Computed values

| compound | space group | case | method | remark | result |
|---|---|---|---|---|---|
| Hg$_2$MgSTe$_2$ | Imm2 | +1% strain applied along the [100] axis | GGA-PBEsol | - | lowest ω$_{opt}$(Γ) (< 0 if imaginary) 14.69 cm^-1 |
| SiSn | Pmma | - | DFT-LDA | doubtful | lowest ω$_{opt}$(Γ) (< 0 if imaginary) -34.01 cm^-1 |
| Pb2NbHfO6 | P4/mmm | - | SevenNet-l3i5 (machine-learned potential) | - | lowest ω$_{opt}$(Γ) (< 0 if imaginary) -82.76 cm^-1 |
| Ir$_2$Au$_2$Ga$_3$Sn$_3$ | Pm | - | PET-MAD-S 1.6 (machine-learned potential) | - | lowest ω$_{opt}$(Γ) (< 0 if imaginary) 40.69 cm^-1 |
| TaNbP$_2$ | Imm2 | under biaxial strain of +3% in the (100) plane | GGA-PBEsol | - | lowest ω$_{opt}$(Γ) (< 0 if imaginary) 157.6 cm^-1 |
| CsCr$_2$O$_6$ | Fd-3m | - | PET-OMat-S (machine-learned potential) | - | lowest ω$_{opt}$(Γ) (< 0 if imaginary) -415.4 cm^-1 |
| NaMgAs | P4/nmm | - | r2SCAN meta-GGA | - | lowest ω$_{opt}$(Γ) (< 0 if imaginary) 80.80 cm^-1; average high-frequency dielectric constant 6.661; zero-frequency electronic refractive index (directional average) 2.581 |
| Ta$_2$NiS$_5$ | Cmcm | (010) biaxial strain, ε$_∥$ = +1%, ε$_⊥$ = 0 | PET-OMAD-S+D3(BJ) (machine-learned potential) | - | lowest ω$_{opt}$(Γ) (< 0 if imaginary) 42.14 cm^-1 |
| ZrS2 | P-3m1 | - | DFT-LDA | - | lowest ω$_{opt}$(Γ) (< 0 if imaginary) 167.2 cm^-1 |
| 1T-HfSe2 | P-3m1 | -1.5% uniaxial strain along [11-20], other dimensions held | PET-OMat-S+D3(BJ) (machine-learned potential) | - | lowest ω$_{opt}$(Γ) (< 0 if imaginary) 87.92 cm^-1 |
| Nb$_3$AsP$_2$ | Imm2 | - | PET-OMat-S (machine-learned potential) | - | lowest ω$_{opt}$(Γ) (< 0 if imaginary) 62.78 cm^-1 |
| Co$_2$RuSi | Fm-3m | - | r2SCAN meta-GGA | doubtful | lowest ω$_{opt}$(Γ) (< 0 if imaginary) 224.4 cm^-1 |